Computed values

| crystal | symmetry | system | method | remark | result |
|---|---|---|---|---|---|
| the transition state of the gas-phase ligand exchange WO2Cl2 + SiH2I2 → WO2ClI + SiH2ClI | - | singlet path | ωB97X-D3(BJ) | - | imaginary frequency ν‡ (absolute value) 111 cm⁻¹; sum of Hirshfeld atomic charges Σq over the fragment from reactant 1 -0.12 e |
| bare, unpassivated (-111) surface of the monoclinic polymorph of HfO2 | - | C atom (in C6H16NSi; bonded to 3 H and C; one of 4 alike) of reacted SiH3(NiPr2) (split into C6H16NSi (on O) and H (on Hf)), adsorbate coverage of 0.76 per nm² | HSE06 ΔSCF on r²SCAN+rVV10 geometries | not checked against measurements; other products may be lower | C 1s XPS chemical shift referenced to the C atom bonded to C and 3 H in the free SiH3(NiPr2) molecule -0.23 eV |
| polar orthorhombic (Pca21) Hf0.5Zr0.5O2 with Gd on 12.5% of the cation sites, Si on 6.25% of the cation sites and compensating vacancies on 3.12% of the O sites | - | stress-free, one quasi-random Hf13Zr13Gd4Si2O62 cell, single domain, axis 1 the long one and 3 along the polarization as counted from fluorite | DFT-LDA | not checked against measurements; a more distorted form of the stress-free polar phase is lower | stiffness matrix element C44 62 GPa; stiffness matrix element C55 65 GPa; stiffness matrix element C66 95 GPa |
| Si on Zn's site near the interface of amorphous Al2O3 on ZnO(11-20) | - | distance from interface 1 into the ZnO: 2.4 Å | r²SCAN | one site in one model; shallow levels aren't counted | q (E_VBM ≤ EF ≤ E_CBM, ZnO) 2 e |
| CuCl(110) facet | - | ligand transfer Cl* + Al(CH3)3 → CH3* + AlCl(CH3)2, which hands CH3 to a top Cu atom (originally bonded to 3 Cl), 1.60 nm² slab cell | rev-vdW-DF2//r²SCAN+rVV10 | not checked against measurements; the whole slab distorted, so it may not be the real surface | E(most strongly bound state found) − E(separated reactants) -0.74 eV |
| wurtzite GaN | P63mc | Sc on Ga's site next to a vacancy of N, charge -1, spin 1, about Cs symmetry, nucleus: Ga with 4 N at 1.92 to 1.95 Å, 5.42 Å from the atom with the most spin, mean of 2 alike | DD-PBE0 on HSE06 geometries | the ground state is unsure | CQ(⁶⁹Ga) -5.59 MHz; spin density integrated over the atom's Voronoi cell 0.011 electrons |
| bilayer of boron phosphide on WSSe (Se-W-S from the bottom) midway between AbA Bc and AbA Ca stacking | - | site order bottom to top, uppercase = anion, coherently strained layers | rev-vdW-DF2 | not checked against measurements | electrostatic potential jump from the vacuum below to the vacuum above -558.4 mV |
| wurtzite zinc oxide | - | Cu-vacancy pair (Cu(Zn)–V(Zn)), total magnetic moment 3 μB for q = 0 and 2 μB for q = -1 | HISS | such values missed their lab check | E_rel (q = 0, from the q = -1 geometry) 0.92 eV; SHR in charge state 0, from the geometry of charge state -1 29; ħω_eff, charge state q = 0, along the 0/-1 configuration coordinate 27 meV; E_rel (q = -1, from the q = 0 geometry) 1.08 eV; SHR in charge state -1, from the geometry of charge state 0 30; ħω_eff, charge state q = -1, along the 0/-1 configuration coordinate 33 meV |
| rhombohedral barium titanate | - | Rh incorporated on the Ti sublattice | HSE | a charge may not be stable; a further charge may be stable | maximum stable charge state 2 e |
| gaseous Hf(NMe2)3(NSi2H6) | - | name: tris(dimethylamido)(disilylamido)hafnium | binary-encounter-Bethe (BEB) theory on G0W0 levels//ωB97X-D3(BJ) | not checked against measurements | peak electron-impact total ionization cross section (TICS) 42.0 Å²; electron energy E_max at peak ionization cross section 70 eV |
| gaseous Ir(CO)(N2) | - | name: carbonyl(dinitrogen)iridium | binary-encounter-Bethe (BEB) theory on G0W0 levels//ωB97X-D3(BJ) | not checked against measurements | total electron-impact ionization cross section at 8 eV 0.00505 Å²; total electron-impact ionization cross section at 10 eV 0.648 Å²; total electron-impact ionization cross section at 12 eV 1.82 Å²; total electron-impact ionization cross section at 15 eV 3.35 Å²; total electron-impact ionization cross section at 20 eV 5.87 Å²; total electron-impact ionization cross section at 30 eV 9.65 Å² |
| reaction Ni(iPr-amd)2* → Ni(iPr-amd)* + iPr-amd* on Ni/Si-terminated NiSi(111) precovered with 3.9 CH3 per nm² | - | 1.54 nm² cell, iPr-amd: N,N'-diisopropylacetamidinate | optB88-vdW//rev-vdW-DF2 | the same calculation in rev-vdW-DF2 missed its lab check on clean surfaces' barriers; an adsorbed state may be short-lived; the surface itself rearranges; the layer rearranges into a higher form than its reference, and a lower one may exist; a lower path may have been missed | forward activation barrier from the adsorbed reactant 0.35 eV |
| reaction Pt(CH3)2(CO)2(g) + 5/2 O2(g) → Pt(s) + 2 CO2(g) + 2 CO(g) + 2 H2(g) + H2O(g) | - | - | rev-vdW-DF2 | this method missed its lab check, putting depositions too far uphill | ΔEel for the reaction -8.94 eV; reaction free energy at 200 °C with each gas at 1 bar -11.20 eV; reaction free energy at 300 °C with each gas at 1 bar -11.60 eV; reaction free energy at 400 °C with each gas at 1 bar -11.99 eV |
| wurtzite AlN | P63mc | Ga on Al's site next to interstitial N, charge -3, C1 but nearly Cs symmetry, local vibrational mode: the only one found about its light atoms, mainly a stretch of Al-N | r²SCAN | - | normalized kinetic energy distribution (KED) weight of the N atom contributing most to the mode out of 3 nearby 0.27; fraction of the mode's kinetic energy localized on the defect's N atom 0.26; fraction of the mode's kinetic energy on a nearby N atom (2nd largest contribution among 3 such atoms) 0.25; fractional contribution to the kinetic energy of the mode from one aluminum atom located 1.79 Å from the defect nitrogen 0.05; mode kinetic energy fraction on the 3rd-largest contributor of 3 nearby N atoms 0.03; angle between the c axis and the displacement of the defect N atom 44 degrees |
| CH3OH adsorbed on a Si-terminated ZrSi2(021) slab (axes c < a < b) | - | - | r²SCAN+rVV10//rev-vdW-DF2 | the same calculation in rev-vdW-DF2 missed its lab check | chemisorption or physisorption energy (negative if bound) -0.80 eV; formation energy E_f with respect to gaseous CH4, H2O and H2 0.48 eV |
| gaseous Co(cyclo[C(CHCH3)CHCHCHCH])(EtCp) | - | - | ωB97M-V//ωB97X-D3(BJ) | - | singlet energy relative to the triplet 31.4 kJ/mol |
| Si(NHSiH3)3-NH2 + H2O reaction in aqueous solution (H2PO4⁻-assisted Si–N cleavage, silicon nitride cluster model) | - | extra explicit waters: 3, etchant: 1 M, mechanism: associative | ωB97M-V/SMD//B3LYP-D4 | this method missed its lab check; the change with temperature is unreliable; another of the molecules may react from a side branch more easily; ωB97M-V's Si-N barriers are far below those from measured etch rates | Gibbs free energy barrier at 80 °C (largest rise from the reactants or any preceding minimum) 59.2 kJ/mol; Gibbs free energy barrier at 160 °C (largest rise from the reactants or any preceding minimum) 77.1 kJ/mol |
| HCOO on ruthenium(0001) with a Me-amd precoverage of 3.1 per nm² | - | 1.59 nm² cell, Me-amd: N,N'-dimethylacetamidinate | rev-vdW-DF2 | - | Bader net charge Q_ads -0.67 e; adsorption-induced work function change 0.02 eV; maximum harmonic vibrational wavenumber of the adsorbate 2844 cm⁻¹ |
| gaseous AlMe2(SiMe3) | - | name: dimethyl(trimethylsilyl)aluminium | G0W0@ωB97X-D3(BJ)//ωB97X-D3(BJ) | - | binding energy of the occupied level numbered 1 from the HOMO, degenerate sets counted once 8.6 eV |
| 4H-SiC(000-1), with one H on each top C atom, after adsorbing 1.0 HCl per nm² | - | removal of one surface atom as SiCl(g), 0.98 nm² cell | r²SCAN+rVV10 | not checked against measurements; a rebuilt layer, which a real surface needn't reach; an upper bound; on the hexagonally stacked one of this polytype's two terraces | removal energy at the easiest site found, with any ligands taken from the surface 8.90 eV |
| an O vacancy with added H near the interface of amorphous SiO2 on amorphous InGaZnO4 (model 2) | - | 6.6 Å into the amorphous InGaZnO4 from interface 1 | HSE | one site in one model; the defect moves or rebonds away from this site; a lower structure may be missing; the passivant doesn't stay bonded at the defect; an unsure charge correction; its depth differs with its charge; not checked against measurements | binding energy of H relative to a free H atom (positive if bound), Fermi level at the VBM of amorphous InGaZnO4 5.21 eV; binding energy Eb referenced to an isolated H atom, positive for a bound state, for the Fermi level at the middle of the amorphous InGaZnO4 band gap 3.90 eV; H binding energy with EF at the conduction band edge of a-InGaZnO4 (free-atom reference, positive = bound) 2.59 eV |
| OH-terminated α-cristobalite SiO2(101) with 4.9 OH nm⁻² as single silanols | - | reaction Zr-O-H* + TiCl4 → Zr-O-TiCl3* + HCl (next cycle's ligand exchange; following O-H* + ZrCl4 → O-ZrCl3* + HCl and then O-ZrCl3* + H2O → O-ZrCl2(OH)* + HCl and then O-ZrCl2(OH)* + H2O → O-ZrCl(OH)2* + HCl and then O-ZrCl(OH)2* + H2O → O-Zr(OH)3* + HCl; the grafted Zr is bonded to one O and one OH of the surface), A_cell = 1.63 nm² | HSE06-D3(BJ)//r²SCAN+rVV10 | - | calculated gap between the highest occupied and lowest unoccupied levels of the unreacted thin slab (surface states included) 7.47 eV; E_HOMO (slab, vs. vacuum, before reaction) -8.60 eV; pre-reaction slab LUMO (vs. vacuum) -1.13 eV |
| clean (111) surface of rhodium | - | band of the C-O stretch of O bonded to C and Rh (one mode per cell) at the reacting site after the step CoCp(CO)2 → Co(C5H5)(CO)* + CO*, 1.0 nm² per periodic cell | GGA-PBEsol | the product may have lower forms | d_avg of the bonds involved in the stretching mode 1.247 Å |
| reaction Si2Cl6* → 2 SiCl3* on Si-terminated IrSi(011) (axes b < a < c) precovered with 19.1 Ir per nm² | - | slab cell with a surface area of 1.57 nm² | harmonic transition-state theory on RPBE//rev-vdW-DF2 | DFT didn't follow the whole path; the saddle is mainly another motion than the bond's breaking; may be too fast, as any rise to the separated fragments isn't counted | log10 of the reactive sticking coefficient at 300 °C -19.1 |
| melt-quenched amorphous InGaZnO4 (quench rate 3 K/ps) | - | O atom (neighbours Ga at 1.84 Å (which has 4 O), Ga at 1.88 Å (4 O), In at 2.09 Å (6 O)), quenched, defect-free, sample ID 7, 1 eV broadening applied, energy calibrant: measured ZnO peak | LAK with a full core hole on r²SCAN geometries | such values missed their lab check; a learned potential made the glass | photon energy at which the O K-edge absorption cross section first reaches 0.25 Mb 532.71 eV; center of gravity of the O K-edge absorption from 528 to 548 eV 538.70 eV; energy position of peak 1 of 3 in the O K-edge X-ray absorption near-edge structure 534.4 eV; photon energy of O K-edge absorption peak 2 of 3 539.3 eV; O K-edge XANES peak position (peak 3 of 3) 547.2 eV |
| Si(100)-(2×1), with one H on each dimer atom | - | one impact of a neutral 25 eV Kr atom, incident along the normal, aimed at a point 0.1 Å from the highest Si atom, on a line that passes 0.58 Å from H 1.4 Å above the top and 0.10 Å from Si at the top, slab at 0 K, depths below the host's highest atom, negative above it | r²SCAN molecular dynamics | one trajectory, not a mean | slab KE at t = 435.9 fs 4.72 eV |
| diffusion of Sc along the Ru(0001)–TiN(111) coincidence boundary, TiN being Ti-terminated | - | lattices matched 16:13 by surface cells, in-plane rotation 13.9°, TiN lattice strained to fit by 0.3% and 0.3% | r²SCAN | this method missed its lab check; an idealized interface | diffusion barrier of the Sc_RuV_Ru pair along [2-1-10] 2.60 eV; diffusion barrier of the Sc_RuV_Ru pair along [01-10] 2.60 eV |
| amorphous In-Ga-Zn oxide (In:Ga:Zn = 1:3:6) | - | O atom (bonded to 2 Ga and 1 Zn; 3.47 Å from the defect) at interstitial H (charge -1; as H on metal; nearest metals Ga at 1.6 Å, Ga at 2.0 Å, Ga at 2.9 Å, In at 3.0 Å and Zn at 3.3 Å) | LAK on r²SCAN geometries | such values missed their lab check; a learned potential made the glass; usually not the lowest form at this charge | nuclear quadrupole coupling constant C_Q of ¹⁷O 5.31 MHz |
| isolated Cu adatom on Al(111) with 25% Bi in the top layer | - | - | r²SCAN+rVV10 | not checked against measurements; the adatom is metastable, as it's lower once it enters or rearranges the surface; the adatom is partly embedded, or the surface buckles under it; the added element's arrangement is assumed | hopping diffusion barrier E_hop along the lowest-barrier direction 0.380 eV; barrier for replacement of a surface-layer atom by the adatom (exchange process) 0.088 eV |
| amorphous In-Zn oxide (In:Zn = 5:1) | - | O atom (bonded to 4 In; 2.89 Å from the defect) at interstitial H (charge -1; as H on metal; nearest metals In at 1.7 Å, In at 2.5 Å, In at 3.1 Å, In at 3.3 Å and In at 3.4 Å) | LAK on r²SCAN geometries | such values missed their lab check; a learned potential made the glass; usually not the lowest form at this charge; includes a lasting rearrangement of the glass | nuclear quadrupole coupling constant C_Q of ¹⁷O 3.40 MHz |
| β-Si3N4(10-10) with 4.5 NH2 and 4.5 NH per nm² | - | band of the C-H stretch of CH3 bonded to N (the higher in wavenumber of 2 such; one mode per cell) at the reacting site after the step N-H* + Hf(NMe2)4 → N-Hf(NMe2)3* + HNMe2, 1.3 nm² cell | rev-vdW-DF2 | such values missed their lab check in r2SCAN+rVV10; the product may have lower forms | harmonic frequency 2990 cm⁻¹ |
| P on Si's site near the interface of SiO2 on Si(001) (model 3) | - | a-SiO2 side, 1.5 Å from interface 2, site with 4 O nearest neighbors | r²SCAN | one site in one model; one charge is only metastable; includes a wider rearrangement of the stack; not converged with the cell's size; the same calculation in HSE06 missed its lab check | Fermi energy relative to the Si VBM at which charge states +1 and -1 are equally stable 1.14 eV; Fermi energy relative to the Si VBM at which charge states 0 and -1 are equally stable 1.15 eV |